Simulation summary

When CdMg3I8 [R-3m] is calculated with r2SCAN+rVV10, the computed band gap is 2.62 eV. When the Mössbauer signal from 119Sn nuclei in Sn8MgSr2 [P4/mmm] is calculated with r2SCAN, the mean isomer shift against CaSnO3 or SnO2 is 2.62 mm/s. We ran r2SCAN on Au2AgSr5 [I4/mcm] and found that its plasma frequency is 2.32 eV, its rms Fermi velocity is 3.40 ×10⁵ m/s, its resistivity times mean free path is 33.8 ×10⁻¹⁶ Ω m², its lowest plasma frequency is 2.06 eV, its highest plasma frequency is 2.43 eV and its resistivity times mean free path along best axis is 31.1 ×10⁻¹⁶ Ω m². When RhScAs [P-62m] is calculated with r2SCAN, the states at the Fermi level is 0.66 per eV per atom. When gadolinium pyrogermanate (Gd2Ge2O7) [Fd-3m] is calculated with r2SCAN, the computed band gap is 3.54 eV. When chromium dioxide (CrO2) [Pnma] is calculated with r2SCAN+U, the density is 4.47 g/cm³. Experiment gives CrO2 (tetragonal, P42/mnm) a density of 4.89 g/cm³ (298 K). When Pt2Ba6AsI3 [C2/m] is calculated with r2SCAN+rVV10, the states at the Fermi level is 0.67 per eV per atom. We ran r2SCAN on NiDy2As2 [P6_3/mmc] and found that its nearest neighbours (Ni–As) is 2.35 Å and its nearest neighbours (Dy–As) is 2.88 Å. We ran r2SCAN with spin–orbit coupling on C14H11N3O2S [P-1] and found that its valence spin splitting is 0.00 meV, its valence spin splitting coefficient α is 0.00 eV Å, its conduction spin splitting is 0.00 meV and its conduction spin splitting coefficient α is 0.00 eV Å. We ran r2SCAN+U+rVV10 on Rb2NaCuBr5 [Cmc21] and found that its nearest neighbours (Cu–Br) is 2.35 Å, its nearest neighbours (Na–Br) is 2.86 Å and its nearest neighbours (Rb–Br) is 3.30 Å. We ran r2SCAN+rVV10 on NaPaSe2 [R-3m] and found that its field gradient Vzz (Na) is -0.15 ×10²¹ V/m², its field gradient's asymmetry (Na) is 0.11, its quadrupole coupling size (Na) is 0.366 MHz, its highest NQR line (Na) is 0.183 MHz, its field gradient Vzz (Se) is 0.94 ×10²¹ V/m² and its field gradient's asymmetry (Se) is 0.67. When Ru5RhAl6 [Cmmm] is calculated with r2SCAN, the states at the Fermi level per eV per atom of its element (Ru 4d) is 1.29, the states at the Fermi level per eV per atom of its element (Rh 4d) is 0.47 and the states at the Fermi level per eV per atom of its element (Al 3p) is 0.15.